Simulation summary

With DFT-r2SCAN, we obtain for Cr on Al's site at the coherent twin boundary on (111) in Al (space group Fm-3m, cubic) a distance from Cr to its nearest atom (on the site nearest the fault plane) of 2.786 Å, a distance from Cr to its nearest atom (far from the fault) of 2.78 Å and a relaxation volume (far from the fault) of -3.2 Å³.

Calculations on Cr on Fe's site at the 1/2⟨111⟩ screw dislocation in Fe (space group Im-3m, cubic) (Burgers vector b = 1/2⟨111⟩, ξ = ⟨111⟩, linear defect density of 1 per 7.4 Å) with RPBE yield a distance from Cr to its nearest atom (in the bulk) of 2.48 Å and a Löwdin charge of Cr (in the bulk) of 0.22 e.